Q: What does r2SCAN+rVV10//rev-vdW-DF2 give for H2O adsorbed on Ru(0001) precovered with 11.8 O per nm² (1.02 nm² cell) (remark: the same calculation in rev-vdW-DF2 missed its lab check on clean surfaces; the layer rearranges into a higher form than its reference, and a lower one may exist)?
A: The adsorption energy E_ads (negative = bound) is -0.91 eV and the adsorption energy penalty vs. the clean surface (positive = weaker binding) is -0.16 eV.

Q: What does r2SCAN+rVV10 give for a methanol molecule adsorbed on the clean (110) surface of RuO2 (coverage 0.85 × 10¹⁴ cm⁻², molecular state) (remark: this method missed its lab check; the slab's magnetism is unchecked; the slab's magnetism is probably much exaggerated)?
A: The adsorption energy (negative if bound) is -1.70 eV.

Q: What does RPBE-D3//r2SCAN+rVV10 give for atomic Cl adsorbed on α-cristobalite SiO2(101) with 2.4 OSiMe3 and 2.4 OH per nm² (0.61/nm² coverage) (remark: not checked against measurements; one of several forms of this termination; at best metastable, as a reacted form is lower in r2SCAN+rVV10)?
A: The adsorption energy (negative if bound) is -0.54 eV and the adsorption energy referenced to half a gas-phase Cl2 molecule is 0.76 eV.

Q: What does r2SCAN+rVV10 give for SiH2(NMe2)2 adsorbed on bare C54-TiSi2(001) (coverage 0.64 × 10¹⁴ cm⁻², molecular state) (remark: not checked against measurements; the thin slab distorts; the surface is metastable, as it has a lower form)?
A: The adsorption energy (negative if bound) is -2.03 eV.